Crystal	System	Functional	Remark	In 3d binding energy relative to the average for indium in the defect-free film [eV]
amorphous InGaZnO4 (cooled at 3 K/ps)	In atom (with a share of the trapped electrons; neighbours O at 2.18, 2.19, 2.30, 2.30 and 2.32 Å; nearest metal Ga at 3.15 Å; 3.68 Å from the defect) at interstitial H (charge -1; as a hydroxyl; nearest metals Ga at 2.4 Å, In at 2.5 Å, In at 2.8 Å, In at 3.2 Å and Zn at 3.3 Å)	LAK ΔSCF on r2SCAN geometries	not checked against measurements; a learned potential made the glass; it may ionize in a larger cell; metals trap two of the electrons, and in HSE06 such forms are almost never as stable as charge +1; includes a lasting rearrangement of the glass; without the cell's charged background, about 0.2 eV higher per unit of positive charge	-1.26